We ran r2SCAN on CoNbSi₂ (No. 55) and found that its formation energy is -0.58 eV atom⁻¹. When Fe₉Ni₈Te₄ (No. 83) is calculated with r2SCAN, the net magnetic moment μ is 1.48 μB/atom. We ran r2SCAN on CrZrO5 (Pnma) and found that its shear modulus of elasticity is 30 GPa and its elastic modulus (E) is 81 GPa. We ran r2SCAN+rVV10 on CsLi3Ba4As3 (P-6m2) and found that its atomic volume is 36.0 A^3/atom. When the (210) surface of LiRh4InGa4 (P4/m) is calculated with RPBE, the E_ads(H) from RPBE is -0.19 eV. We ran r2SCAN+rVV10 on DyS₆Y₃ (No. 11) (remark: 4f moments left out) and found that its net magnetic moment μ is 0.00 μB/atom. We ran r2SCAN+U on MnO₁₂Sr₃Ti₄ (No. 137) and found that its formation energy is -3.25 eV atom⁻¹. We ran r2SCAN on Pd2SiSb (P21/m) and found that its D_calc is 8.40 g/cc, its energy above the convex hull of competing phases is 109 meV/atom, its cohesive energy Ec is 4.25 eV atom⁻¹ and its density of states at the Fermi energy is 0.37 per eV per atom. We ran HSEsol on AlMg₃Te₁₂Zn₈ (No. 1) and found that its formation energy is -0.63 eV atom⁻¹. We ran HSE06+D3 on N2H8ThW6S20Br14 (P-1) and found that its computed band gap is 3.01 eV. We ran r2SCAN+rVV10 on HgNb₂Zn₅ (No. 123) and found that its atomic volume is 15.6 A^3/atom. When Sc3Hf2N5 (I4/mmm) is calculated with r2SCAN+rVV10, the formation energy is -2.22 eV atom⁻¹. We ran PBEsol against the same mixture relaxed again on C₂TiV₂Zn (No. 194) (compare: mixture) and found that its PBEsol decomposition energy ΔE_decomp (compound minus competing-phase mixture) is 8 meV/atom. When a neutral N vacancy in Sr3ScAlN4 (Pnna) (N-rich) is calculated with r2SCAN+rVV10, the energy of formation is 3.69 eV. We ran r2SCAN on ZrTi3O8 (Pca21) and found that its shear modulus of elasticity is 84 GPa and its elastic modulus (E) is 223 GPa. When AlRe₅V₃W (No. 139) is calculated with LDA, the D_calc is 15.68 g/cc, the energy above the convex hull of competing phases is 26 meV/atom and the density of states at the Fermi energy is 0.45 per eV per atom.